DFT results

Task: estimate the HSE06 + spin-orbit coupling result for electrons in AgGeNbO5 (C2/c).
Answer: peak τ-scaled power factor σS²/τ at room temperature under the constraint abs(S) ≥ 100 μV K⁻¹ 8.2 ×10¹⁰ W/(m K² s)

Q: What does DFT-HSE06 give for Fe₂Ba₂OSe₂F₂ (I4/mmm, no. 139)?
A: The electronic contribution to the dielectric constant is 4.70, the refraction index is 2.17, the birefringence is 0.230, the reflectance R (hν < Eg) is 0.136 and the high-frequency polarizability α∞ is 22.7 Å³ per formula unit.

Q: What does r²SCAN + spin-orbit coupling give for electron carriers in Ta₃InO₉ (P2₁/m, no. 11)?
A: The Seebeck coefficient α for a doping density of 1e+18/cm³ at 900 K is -674 μV/K, the Seebeck coefficient α for a doping density of 1e+19/cm³ at 900 K is -476 μV/K, the Seebeck coefficient α for a doping density of 1e+20/cm³ at 900 K is -284 μV/K and the Seebeck coefficient α for a doping density of 1e+21/cm³ at 900 K is -120 μV/K.

Q: What does HSE06 + spin-orbit coupling give for electron carriers in wurtzite-derived MoZn₃N₄?
A: The Seebeck coefficient α for a doping density of 1e+18/cm³ at 600 K is -773 μV/K, the Seebeck coefficient α for a doping density of 1e+19/cm³ at 600 K is -574 μV/K, the Seebeck coefficient α for a doping density of 1e+20/cm³ at 600 K is -377 μV/K and the Seebeck coefficient α for a doping density of 1e+21/cm³ at 600 K is -184 μV/K.

Q: What does DFT-r2SCAN give for Al₂Ni₆Sc₃ (Im3̄m, no. 229)?
A: The energy of the highest-frequency phonon mode is 48 meV.

Task: estimate the DFT-r2SCAN result for SnAu₃P₇ (P2₁/m, no. 11) (at 600 K).
Answer: a-axis lattice thermal conductivity of a single 100 nm grain 0.55 W/(m·K), intragrain lattice thermal conductivity along b for a grain size of 100 nm 0.64 W/(m·K) and κL ∥ c (within one 100 nm grain) 0.56 W/(m·K)

Task: estimate the DFT-r2SCAN result for La2CuInS5 (Pnma).
Answer: vibrational free energy at 50 K 32 meV atom⁻¹, vibrational free energy at 100 K 28 meV atom⁻¹, vibrational free energy at 200 K 9 meV atom⁻¹, vibrational free energy at 298 K -20 meV atom⁻¹, vibrational free energy at 600 K -154 meV atom⁻¹ and vibrational free energy at 1000 K -389 meV atom⁻¹

Task: estimate the r²SCAN and PBEsol+U result for MnTiVSe2S2 (Cm) (remark: signs depend on the cell's orientation).
Answer: piezoelectric modulus d11 4.2 pC/N, piezoelectric modulus d12 -0.7 pC/N, piezoelectric modulus d13 -6.1 pC/N, piezoelectric modulus d15 -4.5 pC/N, piezoelectric modulus d24 -3.3 pC/N and piezoelectric modulus d26 0.7 pC/N

Q: What does DFT-r2SCAN give for NiAs-type MnSe (P6₃/mmc, no. 194) (at 300 K)?
A: The median free path of the heat carriers is 7.0 nm, the median group speed of heat-conducting phonon modes is 2.2 km/s and the thermal-conductivity-weighted median phonon lifetime is 2.7 ps.

Q: What does r²SCAN + spin-orbit coupling give for electron carriers in cubic antiperovskite Ca₃PN?
A: The Seebeck coefficient α for a doping density of 1e+18/cm³ at room temperature is -443 μV/K, the Seebeck coefficient α for a doping density of 1e+19/cm³ at room temperature is -250 μV/K, the Seebeck coefficient α for a doping density of 1e+20/cm³ at room temperature is -90 μV/K and the Seebeck coefficient α for a doping density of 1e+21/cm³ at room temperature is -24 μV/K.

Q: What does DFT-r2SCAN give for Na2UTe2O10 (C2/m) (at 300 K)?
A: The lattice thermal conductivity is 2.5 W/(m·K), the lattice contribution to thermal conductivity in the isotopically pure limit is 2.6 W/(m·K), the κL at 100 nm grain size is 2.1 W/(m·K), the phonon thermal diffusivity Dph is 1.1 mm²/s, the CV is 2.27 MJ/(m³ K) and the specific-heat-weighted anharmonic phonon linewidth in percent of frequency is 3.7.

Q: What does r²SCAN + spin-orbit coupling give for TaON (I41md)?
A: The thermoelectric power of the undoped crystal parallel to the a axis at 900 K is -346 μV/K and the Seebeck tensor component Scc at 900 K without doping is 333 μV/K.